First-principles data

Q: What does r²SCAN give for FeB-type NdPt?
A: The interband part of Im ε(ω) at a photon energy of 0.5 eV is 47, the interband part of Im ε(ω) at a photon energy of 0.75 eV is 41, the interband part of Im ε(ω) at a photon energy of 1 eV is 34, the interband part of Im ε(ω) at a photon energy of 1.25 eV is 22, the interband part of Im ε(ω) at a photon energy of 1.5 eV is 14 and the interband part of Im ε(ω) at a photon energy of 2 eV is 13.

Task: estimate the r²SCAN result for Sr4RhCu3 (Pmm2).
Answer: interband part of Im ε(ω) at a photon energy of 3 eV 7.5 and interband part of Im ε(ω) at a photon energy of 5 eV 2.5

Q: What does r²SCAN give for tetragonal Al1 Mn1 Pt2 (P4/mmm)?
A: The interband part of Im ε(ω) at a photon energy of 3 eV is 14 and the interband part of Im ε(ω) at a photon energy of 5 eV is 7.3.

Q: What does r²SCAN give for YbPdCu4 (F-43m)?
A: The interband part of Im ε(ω) at a photon energy of 0.5 eV is 138, the interband part of Im ε(ω) at a photon energy of 0.75 eV is 48, the interband part of Im ε(ω) at a photon energy of 1 eV is 42, the interband part of Im ε(ω) at a photon energy of 1.25 eV is 51, the interband part of Im ε(ω) at a photon energy of 1.5 eV is 24 and the interband part of Im ε(ω) at a photon energy of 2 eV is 14.

Task: estimate the r²SCAN result for tetragonal Ag4 Al1 Ca2 Zn3 (P-4m2).
Answer: interband part of Im ε(ω) at a photon energy of 3 eV 2.9 and interband part of Im ε(ω) at a photon energy of 5 eV 4.1

Q: What does r²SCAN+rVV10 give for tetragonal Au1 Ga2 Te4 (P-42m)?
A: The interband part of Im ε(ω) at a photon energy of 3 eV is 7.9 and the interband part of Im ε(ω) at a photon energy of 5 eV is 9.0.

Q: What does r²SCAN give for hexagonal Ru12 Si7 Zr2 (P-6)?
A: The interband part of Im ε(ω) at a photon energy of 0.5 eV is 95, the interband part of Im ε(ω) at a photon energy of 0.75 eV is 54, the interband part of Im ε(ω) at a photon energy of 1 eV is 40, the interband part of Im ε(ω) at a photon energy of 1.25 eV is 35, the interband part of Im ε(ω) at a photon energy of 1.5 eV is 31 and the interband part of Im ε(ω) at a photon energy of 2 eV is 24.

Q: What does r²SCAN give for Y2Ir2Zn15 (R-3m)?
A: The interband part of Im ε(ω) at a photon energy of 0.5 eV is 137, the interband part of Im ε(ω) at a photon energy of 0.75 eV is 101, the interband part of Im ε(ω) at a photon energy of 1 eV is 59, the interband part of Im ε(ω) at a photon energy of 1.25 eV is 42, the interband part of Im ε(ω) at a photon energy of 1.5 eV is 27 and the interband part of Im ε(ω) at a photon energy of 2 eV is 17.